Computed values

2H-WSe₂ by the single-layer tool (HSE06, on r2SCAN+D4's structure) -> HSE06 band gap of the free-standing monolayer 2.02 eV